At the r²SCAN level, CaCd2PdPt intermetallic (space group Cmcm) (remark: doubtful) shows a density of states within about 0.2 eV of the Fermi level of 0.315 states/eV per atom. At the HSE level, PtAgCuAl intermetallic (space group P42/mmc) shows a density of states within about 0.2 eV of the Fermi level of 0.335 states/eV per atom.